Simulation summary

hexagonal La2O3 (P-3m1), Y on La's site next to Y on La's site, charge +1, spin 1/2, about Cs symmetry, nucleus: La with 7 O at 2.35 to 2.74 Å, 4.76 Å from the atom with the most spin | HSE (remark: the isotropic part lacks core polarization) | lanthanum-139 principal hyperfine constant closest to zero 4.18 MHz | intermediate-magnitude principal value of the ¹³⁹La hyperfine tensor 4.20 MHz | ¹³⁹La A-tensor principal component (largest in magnitude) 18.0 MHz